Simulation summary

According to HISS, near-interface P_In in an Al2O3/InP(001) stack with an In-terminated InP surface (at 3.0 Å into InP off interface 1, the cation-terminated InP (001) upper face bordering Al2O3, with bonds to 4 P) (remark: one site in one model; a metastable level in HSE06; includes a wider rearrangement of the stack; not converged with the cell's size; the same calculation in HSE06 missed its lab check) has a thermodynamic charge transition level ε(+1/0) referenced to the InP valence band maximum of 0.31 eV.
According to TASK, an In dangling bond (backed by two P and one O) near the interface of HfO2 on In-terminated InP(001) (1.0 Å into the InP from interface 2, the lower cation-terminated (001) face of InP against HfO2) (remark: one site in one model; one charge is only metastable; the carrier is trapped on other atoms nearby; the same calculation in HSE06 failed its lab check on Si and SiC) has a thermodynamic charge transition level ε(+1/-1) referenced to the InP valence band maximum of 1.79 eV.